Simulation summary

Within rev-vdW-DF2, the band of the rock of SiH3 bonded to O (2 modes per cell) at the reacting site after the step O-H* + SiH3(NiPr2) → O-SiH3* + HNiPr2 on α-cristobalite SiO2(101) with 4.9 single silanols per nm² (1.6 nm² cell) (remark: such values missed their lab check in r2SCAN+rVV10; another conformer than in r2SCAN+rVV10; the product may have lower forms; less sure, as it couples to atoms that were held) is found to have a harmonic vibrational frequency (intensity-weighted average) of 718 1/cm.